Computed values

Task: estimate the optB88-vdW//rev-vdW-DF2 result for the surface reaction IrF6(ads) + Zn(ads) → IrF5(ads) + ZnF(ads) on Ir(111) (remark: the same calculation in rev-vdW-DF2 missed its lab check; the top lies below the separated reactants or products).
Answer: activation barrier from the separately adsorbed reactants -0.03 eV

Q: What does RPBE-D3//r2SCAN+rVV10 give for HCHO on freestanding 1L-MoS2 (molecular adsorbate, areal density 0.72 nm⁻²) (remark: not checked against measurements)?
A: The adsorption energy (negative if bound) is -0.19 eV.

Q: What does dielectric-dependent range-separated hybrid r2SCAN give for substitutional H on the S site in freestanding GaS monolayer?
A: The highest stable charge is 1 e and the lowest stable charge is -1 e.

Q: What does harmonic transition-state theory on rev-vdW-DF2 give for the reaction Ni(Me-amd)* → Ni(CH3NC(CH3)NCH2)* + H* on Al/Ni-terminated NiAl(110) (Me-amd: N,N'-dimethylacetamidinate) (remark: this method missed its lab check on barriers)?
A: The log10 of the forward rate constant in s⁻¹ (200 °C) is 2.3, the log10 of the forward rate constant in s⁻¹ (300 °C) is 4.2, the log10 of the forward rate constant in s⁻¹ (400 °C) is 5.4 and the log10 of the backward rate constant in s⁻¹ (300 °C, per site at unit coverages) is 6.6.

Q: What does transition-state theory on optB88-vdW//r2SCAN+rVV10 give for the reaction Ru(C6H6)(chd) → Ru(C6H6)* + chd (Ru(C6H6)(chd) = (benzene)(1,3-cyclohexadiene)ruthenium) at a full inhibitor layer of acetic acid (bound by AcOH + NH2* → C2H3O2* + NH3; 4.3 per nm²) on amorphous Si3N4 surface with 4.3 NH2 nm⁻² and 4.3 NH nm⁻² (1.16 nm² periodic slab, gas held at 10 Pa) (remark: not checked against measurements; from a constrained structure, not a true saddle; its edge-sharing tetrahedra may be unusually reactive; one patch of a glass that a learned potential made; the constraint may raise the top; the slab has a lower form; the true top may be higher; with estimated vibrations)?
A: The log10 of the rate constant of the reaction from the adsorbed state in s⁻¹ (250 °C) is -22.5.

Q: What does rev-vdW-DF2 give for the reaction HCN* → CN* + H* on Ni(111) (remark: not checked against measurements)?
A: The reaction energy (each species adsorbed separately) is 0.07 eV.

Task: estimate the r²SCAN result for Al self-interstitial migration along the CsCl-type RuAl Σ3[1-10](112) STGB (remark: not checked against measurements).
Answer: migration barrier (along [1-10]) 0.41 eV and migration barrier (along [11-1]) 0.89 eV

Task: estimate the ωB97M-V//ωB97X-D3(BJ) result for the gas-phase dissociation AlF3(OMe2)⁺ (in loosely held pieces) → AlF3 + Me2O⁺ (remark: not checked against measurements).
Answer: dissociation energy at 0 K 0.31 eV

Q: What does B2GP-PLYP-D3(BJ)//ωB97X-D3(BJ) give for gaseous C2H (name: ethynyl radical) (remark: not checked against measurements)?
A: The vertical ionization energy is 11.59 eV, the vertical electron affinity is 2.94 eV and the anion vertical detachment energy is 3.11 eV.

Q: What does rev-vdW-DF2 + harmonic transition-state theory give for inward transport of nitrogen atoms at the (100)-oriented rhodium surface (N coverage 1.7 atoms/nm², from the most stable surface site to the most stable subsurface site up to 2.15 Å deep)?
A: The log10 of the rate constant in s⁻¹ (200 °C) is -5.5, the log10 of the rate constant in s⁻¹ (300 °C) is -2.3 and the log10 of the rate constant in s⁻¹ (400 °C) is -0.1.

Q: What does r2SCAN-D4//ωB97X-D3(BJ) give for the gas-phase dissociative ionization e⁻ + ZnCl2(SMe2) → ZnCl2⁺ + Me2S + 2 e⁻ (remark: not checked against measurements)?
A: The thermochemical threshold energy at 0 K is 12.08 eV.

Q: What does LAK on r2SCAN geometries give for an In atom (bonded to 6 O; to 5 O without the defect; 2.75 Å from the defect) at an O vacancy holding two H (charge +2; as one H on metal and a hydroxyl; the missing O was bonded to 1 In and 3 Zn; nearest metals Zn at 1.8 Å, In at 2.0 Å, Zn at 2.4 Å, Zn at 2.4 Å and In at 3.6 Å) in amorphous In-Ga-Zn oxide (In:Ga:Zn = 5:1:6) (remark: such values missed their lab check, which had only other elements; a learned potential made the glass; includes a lasting rearrangement of the glass)?
A: The quadrupole coupling C_Q of ¹¹⁵In is 111 MHz.

Task: estimate the transition-state theory on RPBE with r2SCAN+rVV10's prefactor result for a lone Ru adatom on the Al-alloyed Cu(100) surface, with Al in 25% of top-layer sites (remark: not checked against measurements; a lower route may have been missed; the added element's arrangement is assumed).
Answer: rate per path of hopping in the easiest direction (25 °C) 0.00023 s⁻¹, rate per path of hopping in the easiest direction (100 °C) 0.41 s⁻¹, rate per path of hopping in the easiest direction (250 °C) 2100 s⁻¹ and rate per path of hopping in the easiest direction (400 °C) 230000 s⁻¹

Q: What does RPBE on r2SCAN+rVV10 geometries give for a ferroelectric Pca2_1 Hf0.5Zr0.5O2(001) film sandwiched between W(110) electrodes under short-circuit conditions (8 cation planes thick, ordered alloy, bcc W strained to fit the film, abrupt single-domain model, polarization counted from cubic fluorite, with 1 O added for each outermost cation at its top interface, polarized toward the top interface) (remark: the same calculation in HSE06 missed its lab check)?
A: The electron barrier (interface that the polarization points away from) is 1.32 eV, the electron barrier (interface that the polarization points toward) is 1.26 eV, the hole barrier (interface that the polarization points away from) is 2.83 eV and the hole barrier (interface that the polarization points toward) is 2.89 eV.

Task: estimate the LAK on r2SCAN geometries result for an O atom (bonded to 1 In and 2 Ga at 1.81 to 2.12 Å) (the higher in coupling of 2 such) in amorphous oxide of In and Ga in the atomic ratio 1:1 (defect-free, melt-quenched sample 4) (remark: such values missed their lab check; a learned potential made the glass).
Answer: quadrupole coupling C_Q of ¹⁷O 6.07 MHz

Task: estimate the r²SCAN result for Cu replacing In in indium phosphide (InP) (in the q = -2 charge state).
Answer: on-site force constant of Cu (in any direction) 4.9 eV/Å²

Task: estimate the r²SCAN result for an O atom (neighbours Ga at 1.82 Å (which has 4 O), In at 2.03 Å (4 O), Zn at 2.18 Å (3 O); 1.95 Å from the defect) at an O vacancy holding one H (charge 0; as H on metal; the missing O was bonded to 1 In, 1 Ga and 1 Zn; nearest metals Zn at 1.4 Å, Ga at 2.0 Å, In at 3.0 Å, In at 3.2 Å and Ga at 3.3 Å) in amorphous InGaZnO4 generated with a cooling rate of 270 K/ps (remark: not checked against measurements; a learned potential made the glass; it may ionize in a larger cell; this form is never the stable one in HSE06).
Answer: isotropic ¹⁷O hyperfine coupling -49.7 MHz, principal ¹⁷O hyperfine value (smallest in size) -31.2 MHz, principal ¹⁷O hyperfine value (middle in size) -31.7 MHz and principal ¹⁷O hyperfine value (largest in size) -86.3 MHz

Task: estimate the r2SCAN-D4//ωB97X-D3(BJ) result for dissociative electron capture by gaseous Ir(CO)2 to form the Ir(CO)⁻ anion and neutral CO (remark: not checked against measurements; includes a large, rough spin-orbit shift).
Answer: thermochemical threshold energy at 0 K 0.98 eV

Task: estimate the r²SCAN result for a Ti interstitial defect in gallium nitride (GaN) (spin magnetic moments of 0 and 1 μB in charge states +4 and +3, respectively) (remark: this method missed its lab check).
Answer: transition level above valence band (+4/+3) 0.37 eV and transition level below conduction band (+4/+3) 2.00 eV

Q: What does ωB97X-D3(BJ) give for gaseous TaCl4(OSiH3) (name: tetrachloro(siloxo)tantalum)?
A: The Hirshfeld charge on the Ta atom is 0.70 e, the least positive Hirshfeld charge on one Cl atom is -0.18 e, the most positive Hirshfeld charge on one Cl atom is -0.13 e and the Hirshfeld charge on the siloxo ligand is -0.08 e.

Q: What does transition-state theory on HSE06-D3(BJ)//r2SCAN+rVV10 give for the reaction Mo(CO)6 → Mo(CO)5* + CO at a full inhibitor layer of trichloro(propyl)silane (bound by Si(nPr)Cl3 + H* → SiC3H7Cl2* + HCl; 2.7 per nm²), less one molecule per cell, on a-Al2O3 with an OH site density of 7.2 sites/nm² (1.11 nm² periodic slab, gas held at 10 Pa) (remark: not checked against measurements; an unconfirmed saddle; one patch of a glass that a learned potential made; the separated products may be too high; the slab has a lower form; with estimated vibrations)?
A: The log10 of the net rate per site in s⁻¹, ignoring competing reactions (150 °C) is -9.1, the log10 of the net rate per site in s⁻¹, ignoring competing reactions (250 °C) is -7.5 and the log10 of the net rate per site in s⁻¹, ignoring competing reactions (350 °C) is -6.4.

Q: What does r2SCAN+rVV10 give for the reaction B-O + NH3 → B-NH2 + H-O of one molecule with one B-O bond in borosilicate glass with four B to 15 Si (modelled as Si30B8O72) (at one 1.36 Å bond picked as typical, with the attacked B bonded to 3 O, and the leaving O to 1 B and 1 Si at an angle of 143° to the bond) (remark: the glass is a bond-switching model)?
A: The calculated gap of the cell at Γ (before the molecule comes) is 6.21 eV, the calculated gap of the cell at Γ (with the molecule beside it, before it reacts) is 5.87 eV, the calculated gap of the cell at Γ (at the transition state) is 5.62 eV and the calculated gap of the cell at Γ (in the product) is 5.56 eV.

Q: What does r2SCAN-D4//ωB97X-D3(BJ) give for the gas-phase dissociation BCl2(StBu) → BCl2 + StBu (remark: not checked against measurements)?
A: The bond dissociation energy at 0 K is 4.19 eV.

Q: What does HSE06 ΔSCF on r2SCAN geometries give for a hydroxyl's O at interstitial H (charge +1) in amorphous oxide of In and Zn in the atomic ratio 5:1 (remark: a learned potential made the glass)?
A: The scatter (1σ) of the core-level O 1s binding-energy shift (over 8 sites) is 0.36 eV.

Task: estimate the RPBE//rev-vdW-DF2 result for Al(CH3)2Cl* + CoCl2* → Al(CH3)2Cl2* + CoCl* on CoAl(110) (Al/Co termination) (remark: close to its periodic image, so may depend on the cell's size; only an estimate, as no saddle converged).
Answer: activation barrier from the separately adsorbed reactants 0.20 eV

Q: What does ωB97M-V/SMD//B3LYP-D4 give for the aqueous wet-etch step in which water breaks the Si-Br bond of the post-halogen-etch silicon model cluster SiH(SiH3)2-Br (alt. to lowest path found, direct mechanism with no adduct intermediate, pure H₂O, 3 additional explicit H₂O) (remark: this method missed its lab check; rough, as a constrained structure stands in for a saddle)?
A: The Gibbs energy barrier at 25 °C (largest rise from the reactants or any minimum reached first) is 23.1 kJ/mol.

Task: estimate the PBEsol ΔSCF on r2SCAN+rVV10 geometries result for an N atom (bonded to 2 H and N) of intact adsorbed N2H4 on bare C54-TiSi2(001) (coverage 0.64 per nm²) (remark: its lab check passed, but had no case like this; the thin slab distorts; the surface is metastable, as it has a lower form).
Answer: core-level N 1s binding energy (from the Fermi level, calibrated to one measured line) 400.05 eV

Q: What does r²SCAN give for a N interstitial defect in Al [Fm-3m, No. 225] (supercell, N_sites = 108)?
A: The Bader charge of N is -2.46 e, the shortest N-Al distance is 1.86 Å, the coordination number of N is 4, the relaxation volume is 10.8 Å³ and the isotropic value of the elastic dipole tensor is 6.3 eV.

Q: What does harmonic transition-state theory on RPBE//rev-vdW-DF2 give for the reaction HCl* → Cl* + H* on Mo(110) precovered with 8.9 Cl per nm² (1.12 nm² cell) (remark: the barrier may be too high, as the path starts above the reactants' lowest state; the layer rearranges into a higher form than its reference, and a lower one may exist)?
A: The log10 of the forward rate constant in s⁻¹ (200 °C) is -1.5, the log10 of the forward rate constant in s⁻¹ (300 °C) is 0.8, the log10 of the forward rate constant in s⁻¹ (400 °C) is 2.4 and the log10 of the reaction probability per collision from the gas (300 °C, if the layer doesn't block it) is -13.9.

Task: estimate the transition-state theory on r2SCAN+rVV10 result for the etch step (*O)3SiCl + HF(g) + H2O(g) → (*O)2SiClF + *OH + H2O(g) (HF breaking the Si-O back bond, with H2O as the proton's relay) on α-cristobalite SiO2(101) slab terminated by 4.9 single Si–OH groups per nm² of surface (A_cell = 1.63 nm²) (remark: this method missed its lab check on barriers; a higher saddle may lie on the way; a lower path may exist).
Answer: log10 of the rate constant of crossing the barrier in s⁻¹ (from the adsorbed state, 25 °C) -14.4, log10 of the rate constant of crossing the barrier in s⁻¹ (from the adsorbed state, 250 °C) -3.2 and log10 of the rate constant of crossing the barrier in s⁻¹ (from the adsorbed state, 600 °C) 2.8

Q: What does r2SCAN+rVV10 give for HNEt2 adsorbed on hydroxylated monoclinic ZrO2(-111), with 4.5 bridging OH per nm² (molecular adsorbate, areal density 0.75 nm⁻²) (remark: not checked against measurements)?
A: The adsorption energy (negative if bound) is -1.35 eV.

Task: estimate the r2SCAN on HSE06 geometries result for a Cu interstitial defect in monoclinic HfO2 (charge +2, spin 1/2, about Ci symmetry, nucleus: Cu with 4 O at 1.90 to 1.91 Å and 2 Hf at 2.55 Å, part of the defect and with the most spin) (remark: transition-metal guests' couplings missed their lab check; the orbital term is left out, and may be large).
Answer: axial ⁶³Cu hyperfine coupling b (A∥ = a + 2b) -226 MHz